Calculated properties

DFT-r2SCAN run on Zr2SeS2 in Immm finished: least plasma energy over polarisations = 2.60 eV, share of sunlight that a flat surface absorbs = 52 %, transmittance of daylight through a film 200 nm thick = 1 %
DFT-r2SCAN run on O₄S₂Zn₂ in P2₁, #4 finished: mean electron mass = 0.38 m_e
PBEsol, with HSE06's band energies run on CuAu-ordered CuGaS₂, carriers: electrons finished: acoustic phonons' share of the electrons' resistance, to the nearest 5% = 0.0 %, electrons' density-of-states mass on HSE06's bands = 0.20 mₑ
DFT-r2SCAN run on AlB₄Sc in P6/mmm, #191 finished: energy of formation = -0.48 eV/atom
r2SCAN+rVV10 run on Ba3SbCl3 in Pm-3m finished: energy of formation = -2.29 eV/atom
r2SCAN+rVV10 run on CsNbS3 in Cmc21 finished: density = 3.78 g/cm³, energy above competing phases = -13 meV/atom, cohesive energy = 4.69 eV/atom
r2SCAN+rVV10 run on Al₄SbSe₁₂Y₃ in Pm, #6 finished: density = 4.33 g/cm³, energy above competing phases = 33 meV/atom, cohesive energy = 4.48 eV/atom
r2SCAN+rVV10 run on NaPZn in F4̄3m, #216 finished: calculated band gap = 1.12 eV
DFT-r2SCAN run on EuLi₄P₂ in R3̄m, #166 finished: largest atomic moment = 6.84 μB, magnetisation = 0.68 T, size of the spin polarisation at Fermi level = 100 %, lead of parallel spins over the best other order = 5 meV per magnetic atom
DFT-r2SCAN run on CaH₄NaPd in I4mm, #107 finished: net moment = 0.00 μB/atom
DFT-r2SCAN run on BaPtAs in P213 finished: energy of formation = -1.16 eV/atom
DFT-PBE run on AuSiY in P6₃mc, #186 finished: energy of formation = -0.85 eV/atom